{"formula": "Al_Ga+F near the a-SiO₂/a-InGaZnO₄ interface (model 2)", "case": "6.4 Å into the amorphous InGaZnO4 from interface 1", "xc": "HSE06", "remark": "one site in one model; includes a wider rearrangement of the stack; an unsure charge correction; not checked against measurements", "EB, positive when bound, relative to interstitial F 7.0 Å deep in amorphous InGaZnO₄, EF = E_VBM of amorphous InGaZnO₄ [eV]": 4.36}